Calculated properties

| crystal | space group | system | method | remark | result |
|---|---|---|---|---|---|
| amorphous GaZnO_x (Ga/Zn = 1/2) | - | Zn atom (bonded to 4 O; 3.18 Å from the defect) at an O vacancy holding one H (charge -1; as H on metal; the missing O was bonded to 1 Ga and 2 Zn; nearest metals Zn at 1.3 Å, Zn at 2.0 Å, Ga at 2.7 Å, Ga at 3.2 Å and Ga at 3.4 Å) | r2SCAN | not checked against measurements; a learned potential made the glass; metals trap two of the electrons, and in HSE06 such forms are almost never as stable as charge +1; without the cell's charged background, about 0.2 eV higher per unit of positive charge; with the core hole its sign may differ | initial-state Zn 1s binding-energy shift (relative to its element's mean in the defect-free film) -0.07 eV; initial-state Zn 1s binding-energy shift (relative to the same atom without the defect) -0.04 eV |
| tetragonal (P42/nmc) Hf0.5Zr0.5O2 with Ho on 18.8% of the cation sites and compensating vacancies on 4.69% of the O sites | - | stress-free, one quasi-random Hf13Zr13Ho6O61 cell | r2SCAN+rVV10 | not checked against measurements; the tetragonal cell is distorted, and is tetragonal only on average; nearer to cubic than to tetragonal | mean optical permittivity 4.75 |
| amorphous multicomponent oxide with In, Ga and Zn cations in a mole ratio of 3:2:1 | - | metal atom (of those within 4 Å) whose 1s level changes most at an O vacancy (charge +2) | LAK ΔSCF on r2SCAN geometries | not checked against measurements; a learned potential made the glass; without the cell's charged background, about 0.2 eV higher per unit of positive charge; most sites include a lasting rearrangement of the glass | core-level Zn 2p binding-energy shift (relative to its element's mean in the defect-free film, mean over 9 sites where that is Zn) 0.54 eV; core-level Zn 2p binding-energy shift (relative to its element's mean in the defect-free film, lowest of 9 sites where that is Zn) -0.01 eV; core-level Zn 2p binding-energy shift (relative to its element's mean in the defect-free film, highest of 9 sites where that is Zn) 1.38 eV; core-level Zn 2p binding-energy shift (relative to its element's mean in the defect-free film, mean over the 4 sites where it's bonded to 3 O) 0.76 eV; core-level Zn 2p binding-energy shift (relative to its element's mean in the defect-free film, mean over the 4 sites where it's bonded to 4 O) 0.41 eV |
| MgZn3Se4 | P-43m | Pt on Zn's site, an ordered alloy, with the pure elements as reservoirs | HSE06 | a hybrid suits this metal reservoir poorly; not checked against measurements | formation energy with Fermi level in mid gap 2.84 eV; most stable charge with Fermi level in mid gap 0.00 e; formation energy with Fermi level at valence band top (charge +1) 2.15 eV; formation energy with Fermi level at valence band top (charge 0) 2.84 eV; formation energy with Fermi level at valence band top (charge -1) 4.46 eV; formation energy with Fermi level at valence band top (charge -2) 6.92 eV |
| N dangling bond bonded to three Ga in the Al2O3/GaN(0001) interfacial region | - | 1.0 Å into the GaN from interface 2, the N face, (000-1), of GaN against Al2O3, total charge 0, reaction: N• + H2 → N-H + H | r2SCAN | one path at one site in one model; the start is hardly a minimum; the top is that of the reactants' approach, before the bond breaks; not checked against measurements | forward barrier 0.00 eV |
| monoclinic ZrO2 | P21/c | Au on Zr's site, net spin 1 μB at charge 0 and 0 μB at charge -1 | DD-r2SCAN | one charge is never the lowest (negative U); the host also self-traps holes; such values missed their lab check | vertical emission energy if radiative (hole capture at charge -1) 0.21 eV; vertical photoionization energy (hole release from charge 0) 3.02 eV |
| (110) surface of AlAs, otherwise clean | - | reaction H* + H* → H2(g) (recombinative desorption) at two bonded surface atoms (Al-H and As-H), lateral cell size 1.36 nm² | transition-state theory on RPBE//r2SCAN+rVV10 | r2SCAN+rVV10 missed its lab check on barriers; a higher saddle may lie on the way | log10 of the rate constant of crossing the barrier in s⁻¹ (400 °C) 5.3; log10 of the rate constant of crossing the barrier in s⁻¹ (550 °C) 6.7; log10 of the rate constant of crossing the barrier in s⁻¹ (700 °C) 7.7 |
| IGZO | R3m, no. 160 | sodium-on-zinc substitution, ordered host, 1×10²⁰ defects per cm³ in charge state -1, excluding free-carrier scattering | r2SCAN + T-matrix and Boltzmann transport | this method missed its lab check on dopants that give free carriers; the defect's scattering is probably a little low; the change in the bonds probably reaches beyond the atoms calculated; the real, disordered material conducts heat much less well | mean phonon-defect scattering rate (0.5 THz) 0.016 ns⁻¹; mean phonon-defect scattering rate (1 THz) 0.24 ns⁻¹; mean phonon-defect scattering rate (1.5 THz) 1.5 ns⁻¹ |
| amorphous InZnO_x (In/Zn = 5/1) | - | O atom (bonded to 3 In; 3.79 Å from the defect) at an O vacancy holding one H (charge -1; as H on metal; the missing O was bonded to 3 In; nearest metals In at 1.7 Å, In at 1.9 Å, In at 2.3 Å, Zn at 3.0 Å and In at 3.8 Å) | r2SCAN | such values missed their lab check; a learned potential made the glass; it may ionize in a larger cell; metals trap two of the electrons, and in HSE06 such forms are almost never as stable as charge +1 | quadrupole coupling C_Q of ¹⁷O 4.40 MHz; field-gradient asymmetry η 0.55 |
| monoclinic hafnium(IV) oxide | P21/c, no. 14 | yttrium-on-hafnium substitution next to a fluorine-on-oxygen substitution, charge +1, spin 1/2, on the O site with 3 Hf at a mean 2.08 Å, about C1 symmetry, nucleus: Hf with 7 O at 2.04 to 2.24 Å, 2.15 Å from the atom with the most spin | PBEsol on HSE06 geometries | the isotropic part lacks core polarization | isotropic ¹⁷⁷Hf hyperfine coupling a -11.4 MHz; axial ¹⁷⁷Hf hyperfine coupling b (A∥ = a + 2b) -0.45 MHz |
| zirconium(IV) silicate | I41/amd, no. 141 | lanthanum-on-zirconium substitution next to a fluorine-on-oxygen substitution, charge -1, spin 1/2, about Cs symmetry, nucleus: O with 1 Si at 1.60 Å and 2 Zr at 2.14 to 2.21 Å, 2.14 Å from the atom with the most spin | r2SCAN on HSE06 geometries | this charge is never the stable one; in a test radical the isotropic part was over 25% off the all-electron value | isotropic ¹⁷O hyperfine coupling a 2.47 MHz; axial ¹⁷O hyperfine coupling b (A∥ = a + 2b) -1.74 MHz |
| AlH3(N(CH3)3)* on F-precovered Mo(110) (10.7 F/nm²) | - | lateral cell area: 1.12 nm² | optB88-vdW//rev-vdW-DF2 | the same calculation in rev-vdW-DF2 missed its lab check on clean surfaces; the layer rearranges into a higher form than its reference, and a lower one may exist; an adsorbed state may be short-lived; it may split as it lands; the layer has a lower arrangement that the search missed | change in adsorption energy from the clean surface (positive if weaker) 0.18 eV |
| a regular Al-O bond near the interface of amorphous Al2O3 on SnO(001) | - | 1.5 Å into the amorphous Al2O3 from interface 1, total charge 0, reaction: Al-O + H2 → Al-H + H-O | HSE06+D3(BJ) | one path at one site in one model; not checked against measurements | forward barrier 0.39 eV; reverse barrier 0.63 eV; reaction energy (final less initial state) -0.24 eV |
| amorphous InZnO_x (In/Zn = 1/5) | - | Zn atom (bonded to 4 O; 2.12 Å from the defect) at an O vacancy (charge +2; the missing O was bonded to 4 Zn; nearest metals Zn at 1.9 Å, Zn at 2.0 Å, Zn at 2.1 Å, Zn at 2.9 Å and Zn at 3.3 Å) | r2SCAN | such values missed their lab check; a learned potential made the glass | quadrupole coupling C_Q of ⁶⁷Zn -9.7 MHz; field-gradient asymmetry η 0.72 |
| the reaction HCOOH* → CHOH* + O* on Ru(0001) precovered with 0.6 cymene per nm² | - | 1.59 nm² cell, cymene: p-cymene | rev-vdW-DF2 | this method missed its lab check on clean surfaces' barriers; any barrier to entering the layer is left out | energy of the transition state relative to the gas-phase reactant -0.29 eV |
| gaseous BMe2(hfac) | - | name: (hexafluoroacetylacetonato)dimethylborane | ωB97M-V without VV10//ωB97X-D3(BJ) | not checked against measurements | mean static electronic polarizability 16.7 Å³ |
| CH3O adsorbed on the Ir(211) surface with 1.6 preadsorbed Cp ligands per nm² | - | lateral cell area: 1.82 nm² | RPBE//rev-vdW-DF2 | the same calculation in rev-vdW-DF2 missed its lab check on clean surfaces; the clean surface's cell may differ in width | change in adsorption energy from the clean surface (positive if weaker) 0.17 eV |
| hydroxylated bixbyite In2O3(111), with 3.4 bridging OH per nm² | - | C atom (in C9H17N2Zr; bonded to H, 2 C and Zr; one of 5 alike) of the adsorbed product of the step O-H* + ZrCp(NMe2)3 → O-Zr(C5H5)(NMe2)2* + HNMe2, coverage 0.56 per nm² | r2SCAN ΔSCF on r2SCAN+rVV10 geometries | its lab check passed, but had no case like this; the product may have lower forms | core-level C 1s binding energy (from the vacuum level of the adsorbate-free surface, calibrated to one measured line) 289.50 eV |
| the reaction Co(acac)3* → Co(CH3C(O)CHC(CH2)O)(acac)2* + H* on Co(0001) | - | acac: acetylacetonate | optB88-vdW//rev-vdW-DF2 | this method puts whole depositions too far uphill | reaction energy (each species adsorbed separately) -0.18 eV |
| iridium monosilicide | Pnma, no. 62 | diffusion of interstitial silver, lattice parameters b < a < c | r2SCAN | - | Bader charge of Ag (at the transition state) -0.59 e; magnetic moment of Ag (at the transition state) 0 μB; relaxation volume (at the transition state) 21.7 Å³; shortest Ag-Si distance (at the transition state) 2.28 Å; shortest Ag-Ir distance (at the transition state) 2.60 Å |
| gas-phase oxidative addition CuCp + SiH2Cl2 → CuH(SiHCl2)Cp | - | - | transition-state theory with Eckart tunneling on r2SCAN-D4//ωB97X-D3(BJ) | the same calculation in ωB97M-V missed its lab check on rates; part of the path wasn't followed, so the barrier may be higher; needs a change of spin, so may be far slower; may be far slower at low pressure; a path in another spin may be far faster | log10 of the rate constant in cm³ molecule⁻¹ s⁻¹ (100 °C, triplet path, high-pressure limit) -26.5; log10 of the rate constant in cm³ molecule⁻¹ s⁻¹ (200 °C, triplet path, high-pressure limit) -23.6; log10 of the rate constant in cm³ molecule⁻¹ s⁻¹ (300 °C, triplet path, high-pressure limit) -21.7; log10 of the rate constant in cm³ molecule⁻¹ s⁻¹ (400 °C, triplet path, high-pressure limit) -20.4 |
| (0001)-oriented β-Si3N4 with surface concentrations of 6.0 × 10¹⁴ NH2/cm² and 6.0 × 10¹⁴ NH/cm² | - | O atom (in a molecule with no bond to the surface; bonded to C and Hf; O-C 1.43 Å, O-Hf 1.94 Å; one of 3 alike) of intact adsorbed Hf(OtBu)4, θ = 0.67 nm⁻² | PBEsol ΔSCF on r2SCAN+rVV10 geometries | not checked against measurements | core-level O 1s binding-energy shift (relative to O bonded to C and Hf in gaseous Hf(OtBu)4) -0.60 eV |
| Ce-doped t-ZrO2 (P42/nmc, 12.5% Ce on cation sites) | - | in-plane lattice fixed to the polar phase's (111) plane at -2% biaxial strain, most stable orientation of this phase, one Zr28Ce4O64 special quasirandom structure | PBEsol | the same calculation in r2SCAN+rVV10 missed its lab check | energy relative to the polar Pca21 film -12.3 meV per formula unit |
| wurtzite gallium mononitride | - | cadmium-on-gallium substitution next to an arsenic-on-nitrogen substitution, charge 0, spin 1/2, about Cs symmetry, nucleus: N with 4 Ga at 1.94 to 1.96 Å, 3.2 Å from the atom with the most spin, mean of 2 alike | DD-PBE0 on HSE06 geometries | - | isotropic ¹⁴N hyperfine coupling a 7.71 MHz; axial ¹⁴N hyperfine coupling b (A∥ = a + 2b) 2.39 MHz; quadrupole coupling eQVzz/h of ¹⁴N 0.47 MHz; net spin on the atom (in its Voronoi cell) 0.047 electrons |
| the intermediate in the aqueous oxidation of the Si-Si bond of SiH-Si at a corner of a ten-atom cage cut from silicon and capped with H, as on a (111) face (a cluster model of silicon) by peracetic acid with HF | - | 3 further explicit waters, etchant at 1 mol/L, its parts already together, multistep oxidation; at this point: adduct | ωB97M-V/SMD//B3LYP-D4 | - | Si-Si Wiberg bond order (bond to the leaving group) 0.92; intrinsic atomic orbital charge on the central Si 0.35 e; intrinsic atomic orbital charge on the leaving Si 0.20 e; Si-O Wiberg bond order (new bond) 0.33 |
| amorphous multicomponent oxide with In, Ga and Zn cations in a mole ratio of 5:1:6 | - | O atom (bonded to 2 In and 2 Zn; 3.03 Å from the defect) at an O vacancy with one H 3.7 Å away (charge -1; as H on metal; the missing O was bonded to 2 In and 2 Zn; the metals nearest to the vacant site are Zn at 1.8 Å, In at 2.0 Å, Zn at 2.3 Å, In at 2.7 Å and In at 3.4 Å) | HSE06 on r2SCAN geometries | such values missed their lab check; a learned potential made the glass; it may ionize in a larger cell; metals trap two of the electrons, and in HSE06 such forms are almost never as stable as charge +1 | quadrupole coupling C_Q of ¹⁷O -2.20 MHz |
| breaking of the Ge-O bond in a cluster model of SiGe, Ge(SiH3)3-OH, by HF with H3O⁺ participation in the aqueous phase | - | 3 more waters included explicitly, 1 mol dm⁻³ etchant with its components already associated, proceeds associatively | ωB97M-V/C-PCM//B3LYP-D4 | this method missed its lab check; no saddle was found, so a constrained structure stands in for it | Gibbs energy of the first transition state relative to the separated reactants (Ge-F forms and H transfer, 25 °C) 29.7 kJ/mol |
| S on C's site near the interface of SiO2 on 4H-SiC(11-20) | - | 2.2 Å into the 4H-SiC from interface 1 | HSE06 | one site in one model; one charge is only metastable; this method missed its lab check | transition level above valence band of 4H-SiC (0/-1) 3.52 eV |
| ZrO2:(La,Ta) in the polar Pca2₁ phase, on 6.25% and 6.25% of cation sites respectively | - | (001) layer under equibiaxial strain of 0%, one Zr28La2Ta2O64 special quasi-random cell, domain-wall-free switching through Pbcm with oxygen displaced across the cation layers | HSE06 on r2SCAN+rVV10 geometries | not checked against measurements | switching barrier 157.4 meV per formula unit |
| second TS of Si-N bond scission by HF in aqueous solution (Si(OH)3-NHSi(NH2)3 cluster model of silicon nitride) | - | 3 further explicit waters, etchant at 1 mol/L, associative path; at this point: Si-N breaks | B3LYP-D4/C-PCM | - | Si-N distance (bond to the leaving group) 2.405 Å; magnitude of the imaginary frequency 136 cm-1 |
| the aqueous cleavage of the Hf-N bond of Hf(NH2)3-NHHf(NH2)3 (a cluster model of a nitrogen-rich nitride of Hf) by H2O2 (keeping its O-O bond) | - | 3 further explicit waters, etchant at 1 mol/L, a path on which the metal first binds the new group | ωB97M-V/SMD//B3LYP-D4 | this method missed its lab check; the change with temperature is unreliable; rough, as its top isn't a saddle; the metal has fewer neighbors than in many solids, so may react far more easily than its film; the metal may hold too few waters; ωB97M-V's barriers on metals are below measured ones; forms with a further bridge, which can be much lower, were left out | log10 of the Eyring rate per bond in s⁻¹ (80 °C, 1 mol/L of etchant) 5.1 |
| oxidation of the Si-Si bond of SiHF-Si by H2O2 with HF in water, on an edge of a ten-atom silicon cage capped with H as on a (100) face (cluster model) | - | microsolvated by 3 additional waters, 1 M etchant with its components preassociated, oxidation via a stepwise route | B3LYP-D4/C-PCM | this method missed its lab check | Gibbs energy rise at 25 °C (between the two points that set ωB97M-V's barrier) 71.9 kJ/mol |